{"compound": "unsupported (110) nanosheet of 10 cation layers taken from cubic rock-salt GaN (Fm-3m)", "system": "2×2 in-plane cell, uptake of 3 H2O per face per 50 Å²", "method": "r²SCAN+rVV10", "remark": "not checked against measurements; the film's outer layers changed phase", "mean bond length in cation layer 1 (counted from the surface, mean of both faces) [Å]": 1.921, "mean bond length in cation layer 2 (counted from the surface, mean of both faces) [Å]": 1.962, "mean bond length in cation layer 3 (counted from the surface, mean of both faces) [Å]": 2.087, "mean bond length in cation layer 4 (counted from the surface, mean of both faces) [Å]": 2.094, "mean bond length in cation layer 5 (counted from the surface, mean of both faces) [Å]": 2.107}
{"compound": "Al3Zr", "space_group": "I4/mmm", "system": "free-standing 1.94 nm thick (001) film, D023 structure, 13 atomic layers, both faces Al-terminated and cut 2.14 Å above the next Al/Zr layer, 300 K, current along [110]", "method": "PBEsol + non-self-consistent spin-orbit coupling on rescaled r²SCAN geometries", "remark": "not checked against measurements", "ballistic conductance per width [G₀/nm]": 12.8, "ballistic conductance per cross-sectional area [×10¹⁵ S/m²]": 0.513, "ratio to the bulk's ballistic conductance per area": 1.18, "ratio to the bulk's conductivity (at the same constant relaxation time)": 1.01}
{"compound": "adsorbate-free In2O3(111) in the bixbyite structure", "system": "Cl atom (in ClF; bonded to F, and to O of the surface) of reacted ClF3 (split into ClF2 (on In and O) and F (on In)), adsorbed at an areal density of 0.56/nm²", "method": "r²SCAN ΔSCF on r²SCAN+rVV10 geometries", "remark": "its lab check passed, but had no case like this; other products may be lower; less sure, as electrons probably drifted into a level that the hole pulls down", "core-level Cl 2p3/2 binding energy (from the vacuum level of the adsorbate-free surface, calibrated to one measured line) [eV]": 208.97}
{"compound": "4H-carborundum", "system": "magnesium–vacancy defect pair (MgSi–VC), 4H polytype, charge -1, Cs symmetry, local vibrational mode: the 3rd highest of 3, mostly of atoms other than the defect's Mg, in a phonon gap", "method": "r²SCAN", "remark": "its lab check passed, but had no case like this", "isotope shift of the harmonic wavenumber (²⁶Mg in place of ²⁴Mg at the defect's Mg) [cm-1]": -1.2}
{"compound": "HF2⁻ attack on the Si-O bond of the SiF3-OAl(OH)3⁻ cluster, a model of Al silicate, in water", "system": "1 M etchant, 3 more waters treated explicitly, associative channel, distinct from the lowest-lying path found", "method": "PBE0-D3(BJ)/SMD//B3LYP-D4", "remark": "this method missed its lab check; continuum solvation is poor at so high a charge; the metal has fewer neighbors than in many solids, so may react far more easily than its film; the metal may hold too few waters; forms with a further bridge, which can be much lower, were left out", "Gibbs energy barrier at 25 °C (largest rise from the reactants or any minimum reached first) [kJ/mol]": 44.1}
{"compound": "Al2O3(0001) (α phase, clean surface)", "system": "Cl atom (bonded to Ga, and to Al of the surface; one of 3 alike) of intact adsorbed GaCl3, adsorbed at an areal density of 0.73/nm²", "method": "r²SCAN+rVV10", "bond length Cl-Ga [Å]": 2.39, "bond length Cl-Al (to the surface) [Å]": 2.27, "height above the adsorbate-free surface's top heavy atom [Å]": 2.5}
{"compound": "amorphous indium zinc oxide with an atomic In:Zn ratio of 2:1", "system": "In atom (bonded to 5 O at 2.06 to 2.38 Å), non-defective cell, melt-quench realization 4", "method": "LAK on r²SCAN geometries", "remark": "such values missed their lab check, which had only other elements; a learned potential made the glass", "quadrupole coupling C_Q of ¹¹⁵In [MHz]": -313}
{"compound": "tantalum mononitride", "space_group": "P-62m", "system": "bromine trapped by the nitrogen vacancy, Br coordinated by 5 Ta and 6 N, vacancy formation energy included, Br referenced to Br2 gas and removed N to elemental N", "method": "r²SCAN+rVV10 on rescaled r²SCAN geometries", "remark": "not checked against measurements", "solution energy (without zero-point energy) [eV]": 9.20, "solution energy (with zero-point energy from r2SCAN) [eV]": 9.25}